Mn4FeNi5(110) surface [C2/m, monoclinic], 7.7 Å film
functional: r2SCAN meta-GGA
net magnetic moment: 2.27 μB/atom